DFT results

- Cu2VTeS3 in Cm: r2SCAN (remark: doubtful: it includes the strain energy of another functional's geometry) excess enthalpy over a mechanical mixture of P-42m Cu2VS4 and P-42m Cu2VTe4 -14.04 meV/atom